AgBr₅Tl₂Zn (Cmc2₁, no. 36)
functional: r2SCAN+rVV10
energy above hull (E_hull): 16 meV per atom
cohesive energy per atom: 2.74 eV/atom
density ρ: 6.13 g/cm³
E_form (SOC): -0.817 eV/atom

Pt₆SnV (P4/mmm, no. 123)
functional: r2SCAN
abs(m_spin) on V (SOC): 1.49 Bohr magnetons

LaNi₄Sb₂ (P4₂/mnm, no. 136)
functional: r2SCAN
reflectance at a wavelength of 450 nm: 43 %
reflectance at a wavelength of 550 nm: 48 %
reflectance at a wavelength of 633 nm: 51 %
reflectance at a wavelength of 650 nm: 51 %

KRbSSe₂Sn (P-1, no. 2)
functional: r2SCAN+rVV10
mean Rb Bader volume: 29.3 Å^3
mean K Bader volume: 22.4 Å^3
mean Sn Bader volume: 20.6 Å^3
mean Se Bader volume: 42.0 Å^3
mean S Bader volume: 40.1 Å^3

Tl2Ba2O5 (Pnma)
functional: r2SCAN
VB1–VB2 splitting: 0.33 eV

Li3U2ZrS6 (C2/m)
functional: r2SCAN
density of states at the Fermi level with spin-orbit coupling: 0.32 per eV per atom

AsCu₂S₄ (I-42m, no. 121)
functional: r2SCAN
average volume per atom: 20.0 Å³ per atom

Cu₂RbSc₃Te₆ (C2/m, no. 12)
functional: r2SCAN+rVV10
calculated band gap: 0.19 eV